Calculated properties

r²SCAN run on NdPtSn [Pnma] finished: ρλ figure of merit along the worst transport axis = 33.2 ×10⁻¹⁶ Ω m²
r²SCAN run on Ca2MgPt4Zn3 [P-4m2] finished: average Bader charge of Ca = 1.47 e, average Bader charge of Mg = 1.56 e, average Bader charge of Pt = -1.32 e, average Bader charge of Zn = 0.26 e
r²SCAN+rVV10 run on Rb₃Dy₃NpS₈ [R-3m] finished: electric field gradient Vzz at Rb = -6.21 ×10²¹ V/m², Rb quadrupolar asymmetry parameter ηQ = 0.47, size of the Rb NMR quadrupolar coupling CQ = 20.0 MHz, frequency of the uppermost Rb NQR line = 10.4 MHz
r²SCAN run on HfNb₃Co₈ [R3m] finished: ρλ figure of merit along the worst transport axis = 20.7 ×10⁻¹⁶ Ω m², spin polarization of the current = 22 %
r²SCAN+rVV10 shifted to the HSE06 gap run on NaCaRhCl₆ [P-31c] finished: direct-transition absorption onset at α = 1 × 10⁴ cm⁻¹ = 3.57 eV, calculated absorption edge offset above Eg = 0.06 eV, direct-transition absorption onset at α = 10 × 10⁴ cm⁻¹ = 3.73 eV, absorption coefficient at 589 nm from direct transitions = 0.00 per μm, η_max of an ideal 0.5 μm thick solar cell (direct transitions only) = 1.0 %
r²SCAN+rVV10 run on As2P [Cm] finished: cell volume per atom = 23 Å3/atom
r²SCAN run on CoPd₄Pt₄ [I4/mmm] finished: mean atoms-in-molecules (AIM) basin volume for Co = 10.0 Å^3, mean atoms-in-molecules (AIM) basin volume for Pd = 14.4 Å^3, mean atoms-in-molecules (AIM) basin volume for Pt = 16.4 Å^3
r²SCAN run on YAu4Ga [P2/m] finished: total DOS at the Fermi energy calculated with SOC = 0.34 per eV per atom